First-principles data

According to r2SCAN+rVV10, SrTlSeI in No. 160 has a calculated least direct gap with spin-orbit coupling of 2.61 eV.